Calculated properties

1. ordered Sc0.6In0.2Al0.2N (R3m): PBEsol long-wavelength refractive index n_∞ averaged over polarisation directions 3.005